Crystal & Symmetry & Functional & Remark & Excess enthalpy over a mechanical mixture of Fm-3m Rb₂HfCl₆ and Fm-3m Rb₂HfI₆ [meV per atom] \\
\hline
Rb2HfI3Cl3 & Fmm2 & r2SCAN+D3(BJ)-ATM & doubtful: it includes the strain energy of another functional's geometry & 17.49 \\